DFT results

[PBEsol] Ni4Re (I4/m, no. 87): V/N = 11.1 Å³/atom
[MACE-MPA-0 (machine-learned potential)] Ru3PuB2 (P6/mmm, no. 191): isotropic shear modulus μ (Hill approximation) = 77.36 GPa, Hill-averaged Young's modulus = 204.5 GPa, elastic constant C11 = 268.2 GPa, elastic constant C12 = 150.5 GPa, elastic constant C13 = 124.0 GPa, elastic constant C33 = 404.7 GPa
[PBEsol] Co2Sb3 (R-3c), on the lattice of Mo2Sb3: mean density of states in a window of roughly ±0.2 eV centred on EF = 0.899 states/eV per atom
[PET-OMat-S (machine-learned potential)] Ir5CoAl4 (P4/mmm): elastic constant C44 = 135.2 GPa, isotropic Poisson ratio (VRH) = 0.292, vL (polycrystal) = 5.231 km s⁻¹, transverse acoustic velocity vT in polycrystalline form = 2.833 km s⁻¹, θD from elastic constants = 394.4 K